Simulation summary

Ag2CuPS4 (Aem2, #39) by r2SCAN meta-GGA -> formation energy -0.31 eV/atom
ordered In0.4Ga0.2Al0.4Sb (I-4m2, #119) by HSE06 hybrid DFT -> formation energy -0.24 eV/atom
Zr4CN2O (Cmmm, #65) by DFT (PBEsol) -> formation energy -1.92 eV/atom
MgY2Sc (P4mm, #99) by HSE06 hybrid DFT (remark: doubtful: it includes the strain energy of another functional's geometry) -> formation energy -0.02 eV/atom